Task: estimate the a mean-field microkinetic model on optB88-vdW//rev-vdW-DF2 (worse than guessing on published processes) result for thermal ALD of molybdenum films on Mo(110) from MoO2I2, with CH3OH as the second reactant (doses: 10 Pa for 2 s then 100 Pa for 10 s, with 5 s purges) (remark: this model missed its lab check; saturation is unsure, as dense layers rebuild the surface; no growth of Mo, with solid MoO2 favoured; that may be false, as this functional puts deposition too far uphill).
Answer: net GPC (Mo, 100 °C) 0.00 atoms/nm², net GPC (Mo, 300 °C) 0.00 atoms/nm² and net GPC (Mo, 400 °C) 0.00 atoms/nm²